First-principles data

Formula & Case & Method & Remark & Si 2p3/2 XPS peak position on a binding-energy scale zeroed at the adsorbate-free surface's vacuum level and calibrated with one measured line [eV] & Binding energy offset of the silicon 2p3/2 photoemission peak from the substrate's own peak [eV] \\
\hline
bare Si(100) slab with p(2×2) dimer buckling & surface Si atom (bonded to 3 Si, and to Ta of the adsorbate; 0.4 Å below the adsorbate-free surface's top heavy atom) beside intact adsorbed TaCl5, coverage 0.85 per nm² & HSE06 ΔSCF on r²SCAN+rVV10 geometries & its lab check passed, but had no case like this; partly dissociated, with a bond stretched by over 18%; at best metastable, as a reacted form is lower & 104.19 & -0.10 \\